Computed values

r2SCAN run on KZnB3O6 in P-1 finished: elastic tensor component C44 = 27.8 GPa, elastic tensor component C55 = 52.5 GPa, elastic tensor component C66 = 36.9 GPa, elastic tensor component C14 = 13.2 GPa, elastic tensor component C15 = 34.4 GPa, elastic tensor component C16 = 25.0 GPa
r2SCAN run on CuS2 in R-3m, no. 166 finished: smallest sulfur–sulfur separation d_min = 2.03 Å, Cu–S nearest-neighbor distance = 2.43 Å
HSE06 run on SrGe2F11 in Ima2, no. 46 finished: calculated E_gap = 2.74 eV
r2SCAN run on Co3RhPd in Cmcm, no. 63 finished: μ_Rh = 0.89 μ_B, μ_Pd = 0.30 μ_B
r²SCAN+U run on NiPa2O6 in Pnnm finished: spacing between the uppermost valence band and the next one of like spin = 0.00 eV
r²SCAN+rVV10 run on ordered LaAs0.5P0.5 in P4/mmm, no. 123 finished: bulk elastic modulus = 75 GPa
r2SCAN run on SrMgZnIn2 in I4mm, no. 107 finished: unscreened plasma frequency = 5.69 eV, rms Fermi velocity ⟨v_F²⟩^(1/2) = 8.67 ×10⁵ m/s, resistivity–mean free path product (ρλ) = 13.5 ×10⁻¹⁶ Ω m², lowest free-carrier plasma energy = 4.98 eV, largest intraband plasma frequency = 6.02 eV, ρλ product along the best axis = 12.2 ×10⁻¹⁶ Ω m²
r²SCAN+rVV10 run on In2Te5 in C2/m, no. 12 finished: elastic tensor component C11 = 27.4 GPa, elastic tensor component C12 = 10.4 GPa, elastic tensor component C13 = 10.9 GPa, elastic tensor component C22 = 61.2 GPa, elastic tensor component C23 = 15.7 GPa, elastic tensor component C33 = 32.2 GPa
r2SCAN run on CaCu6Au6 in Immm, no. 71 finished: unscreened intraband plasma energy = 5.81 eV, minimum unscreened plasma energy over polarizations = 5.40 eV, plasmonic quality factor −ε1/ε2 at 633 nm = 1.1, solar absorptance of an opaque sample = 26 %, daylight transmittance of a 10 nm film = 37 %, hyperbolic spectral bandwidth Δ(ħω) = 0.00 eV
r2SCAN run on CaRh3Sn2 in P6/mmm, no. 191 finished: wavelength of the reflectance dip = 390 nm, minimum reflectance of the dip = 35 %
r2SCAN run on Na2MgCl4 in Pbam, no. 55 finished: electron effective mass mn* (density of states) = 0.40 m₀, CB effective density of states at 300 K = 6.4e+18 cm⁻³, energy difference between the first and second conduction bands = 1.10 eV, valence-band hole effective mass = 3.2 m₀, hole DOS mass mdh = 6.1 m₀, valence band effective density of states Nv at 300 K = 3.8e+20 cm⁻³
r2SCAN run on Ti5Ru6Sn in Immm finished: mean Bader atomic volume of titanium = 9.1 Å^3, mean Bader atomic volume of ruthenium = 19.3 Å^3, mean Bader atomic volume of tin = 15.8 Å^3
r2SCAN run on MgPd3 in I4/mmm, no. 139 finished: mean Bader atomic volume of magnesium = 5.4 Å^3, mean Bader atomic volume of palladium = 18.5 Å^3
r²SCAN+U run on Ti5TaO12 in C2/m finished: bulk elastic modulus = 232 GPa
r²SCAN+rVV10 run on ordered Sn0.8Ge0.2Te0.8Se0.2 in R3m, no. 160 finished: volume = 30.0 Å³/atom
r²SCAN+rVV10 run on YScSe3 in Imm2, no. 44 finished: per-atom electron population of the occupied Y(4d) states = 1.8, per-atom electron population of the occupied Sc(3d) states = 1.6, per-atom electron population of the occupied Se(4p) states = 4.7, mean energy of the filled selenium 4p states measured from the valence band edge = -2.13 eV
r2SCAN run on Ni2VGa in P4/mmm finished: imaginary part of the interband dielectric function at 0.5 eV = 49, imaginary part of the interband dielectric function at 0.75 eV = 38, imaginary part of the interband dielectric function at 1 eV = 30, imaginary part of the interband dielectric function at 1.25 eV = 32, imaginary part of the interband dielectric function at 1.5 eV = 25, imaginary part of the interband dielectric function at 2 eV = 21
r²SCAN shifted to the HSE06 gap with spin–orbit coupling run on Sr5Bi2Te2S6 in P-3m1, no. 164 finished: ordinary-ray index of refraction at a wavelength of 589 nm = 3.25, n (E ∥ c, λ = 589 nm) = 3.27
HSE06 run on MgMn2(PO4)2F2 in P1, no. 1 finished: calculated E_gap = 3.06 eV
r2SCAN run on CsNa2Li4B7O14 in P-1, no. 2 finished: elastic tensor component C24 = -13.8 GPa, elastic tensor component C25 = -4.3 GPa, elastic tensor component C26 = -1.5 GPa, elastic tensor component C34 = 1.3 GPa, elastic tensor component C35 = 5.3 GPa, elastic tensor component C36 = -5.2 GPa
r2SCAN run on Li2YIn in Fm-3m, no. 225 finished: calculated E_gap = 0.00 eV
r2SCAN run on MgSc3Hf2N6 in C2/m, no. 12 finished: rigidity modulus = 173 GPa, Young's modulus (Y) = 413 GPa, Poisson's ratio σ = 0.19, density ρ = 7.34 g/cc, bulk modulus −V(∂P/∂V) = 224 GPa, universal anisotropy factor AU = 0.01
r2SCAN run on NbO(AsO4) in Pnma, no. 62 finished: bulk elastic modulus = 117 GPa
r²SCAN+rVV10 run on Pb2SbAt in R-3m, no. 166 finished: mean Bader atomic volume of lead = 30.0 Å^3, mean Bader atomic volume of antimony = 38.0 Å^3, mean Bader atomic volume of astatine = 47.7 Å^3